First-principles data

1. TiCu3Si3 (P-1): DFT (r2SCAN) volume 12.9 Å³/atom
2. LiCu4Mg27O32 (Pm-3m): r²SCAN+U+rVV10 volume 9.2 Å³/atom